r2SCAN+rVV10 with HSE06 band edges gives the Fm3̄m ZrO₂(111)/Fd3̄m Ge(111) interface a valence offset (film less substrate) of -3.53 eV and a conduction offset (film less substrate) of 0.798 eV. When the interface of Ge with ZrO2 is measured, the valence band offset is 3.36 eV (Ge's edge is the higher, film, X-ray photoemission spectroscopy) and the conduction band offset is 1.79 eV (ZrO2's edge is the higher, PLD film, XPS). r2SCAN+rVV10 with HSE06 band edges gives Pnma Sr2Sn(101) on I4/mmm Sr4As2O(001) a valence offset (film less substrate) of 1.05 eV and a conduction offset (film less substrate) of -0.166 eV. r2SCAN+rVV10 with HSE06 band edges gives the R3̄ NiTiO₃(0001)/P4₁2₁2 SiO₂(101) interface a valence offset (film less substrate) of 2.27 eV and a conduction offset (film less substrate) of -1.12 eV. r2SCAN+rVV10 with HSE06 band edges gives the Fm3̄m RbCl(110)/C2/m Na₅NpO₆(010) interface a valence offset (film less substrate) of -1.69 eV and a conduction offset (film less substrate) of 1.67 eV. r2SCAN+rVV10 with HSE06 band edges predicts that the F4̄3m GaP(110)/Cmcm Sr₂Ta₂O₇(010) interface has a valence offset (film less substrate) of 3.26 eV and a conduction offset (film less substrate) of 1.11 eV. r2SCAN+rVV10 with HSE06 band edges gives the Ibam SiSe₂(010)/F4̄3m InAs(110) interface, lattice match 3 a valence offset (film less substrate) of -1.50 eV and a conduction offset (film less substrate) of 0.865 eV. r2SCAN+rVV10 with HSE06 band edges gives the Fm3̄m SrO(100)/P4₂/mnm SnO₂(100) interface a valence offset (film less substrate) of 2.78 eV and a conduction offset (film less substrate) of 4.70 eV. r2SCAN+rVV10 with HSE06 band edges predicts that the P3̄m1 SnSe₂(0001)/F4̄3m AlAs(111)A interface has a valence offset (film less substrate) of -0.101 eV and a conduction offset (film less substrate) of -0.812 eV. r2SCAN+rVV10 with HSE06 band edges predicts that Pbcn MgNb2O6(100) on Pnma LaYO3(110) has a valence offset (film less substrate) of -1.09 eV and a conduction offset (film less substrate) of -2.26 eV. r2SCAN+rVV10 with HSE06 band edges gives the I4̄2d ZnCN₂(100)/P4₂/mnm GeO₂(101) interface a valence offset (film less substrate) of 0.197 eV and a conduction offset (film less substrate) of 1.37 eV. r2SCAN+rVV10 with HSE06 band edges predicts that the 6H SiC(101̄0)/P6₃mc AlN(101̄0) interface has a valence offset (film less substrate) of 1.90 eV and a conduction offset (film less substrate) of -0.832 eV. r2SCAN+rVV10 with HSE06 band edges predicts that P-3m1 ZrSe2(0001) on P63/mmc MoSe2(0001), fit 2 has a valence offset (film less substrate) of -0.255 eV and a conduction offset (film less substrate) of -0.810 eV. r2SCAN+rVV10 with HSE06 band edges gives the P2/c Lu₂WO₆(100)/P6₃mc ZnO(112̄0) interface a valence offset (film less substrate) of -1.73 eV and a conduction offset (film less substrate) of 0.495 eV. r2SCAN+rVV10 with HSE06 band edges predicts that the I4̄2d CuAlTe₂(110)/P3₂21 SiO₂(011̄1) interface has a valence offset (film less substrate) of 3.43 eV and a conduction offset (film less substrate) of -2.32 eV. r2SCAN+rVV10 with HSE06 band edges gives the P3̄m1 SnS₂(0001)/Pnma SrV₂O₆(001) interface, lattice match 2 a valence offset (film less substrate) of 0.711 eV and a conduction offset (film less substrate) of -1.21 eV. r2SCAN+rVV10 with HSE06 band edges predicts that the Ibam SiS₂(100)/P6₃/mmc MoTe₂(0001) interface has a valence offset (film less substrate) of -1.77 eV and a conduction offset (film less substrate) of 0.900 eV. r2SCAN+rVV10 with HSE06 band edges gives the Cmce P(010)/Pm3̄m LaAlO₃(110) interface a valence offset (film less substrate) of 2.66 eV and a conduction offset (film less substrate) of -1.82 eV. r2SCAN+rVV10 with HSE06 band edges gives the R3̄ MgTiO₃(011̄2)/R3̄m Ba₃P₂O₈(0001) interface a valence offset (film less substrate) of 0.427 eV and a conduction offset (film less substrate) of -1.36 eV. r2SCAN+rVV10 with HSE06 band edges gives the P3̄m1 ZrS₂(0001)/P3₁21 AlAsO₄(0001) interface a valence offset (film less substrate) of 1.84 eV and a conduction offset (film less substrate) of -2.72 eV. r2SCAN+rVV10 with HSE06 band edges predicts that the Pnnm InS(100)/Pnma CaZrO₃(100) interface, lattice match 2 has a valence offset (film less substrate) of 1.53 eV and a conduction offset (film less substrate) of -2.22 eV. r2SCAN+rVV10 with HSE06 band edges gives the Fm3̄m CaF₂(111)/P6₃/mmc InGaO₃(0001) interface a valence offset (film less substrate) of -2.84 eV and a conduction offset (film less substrate) of 3.36 eV. r2SCAN+rVV10 with HSE06 band edges predicts that the Fm3̄m SrF₂(110)/P4̄m2 InGaP₂(100) [zincblende (110)] interface has a valence offset (film less substrate) of -5.43 eV and a conduction offset (film less substrate) of 1.86 eV. r2SCAN+rVV10 with HSE06 band edges predicts that the R3̄m RbLuS₂(101̄4)/I4/mmm Ba₄As₂O(101) interface has a valence offset (film less substrate) of -1.43 eV and a conduction offset (film less substrate) of 0.669 eV. r2SCAN+rVV10 with HSE06 band edges gives the P6₃/mmc WS₂(0001)/Fm3̄m GeTe(111) interface a valence offset (film less substrate) of -1.04 eV and a conduction offset (film less substrate) of 0.180 eV.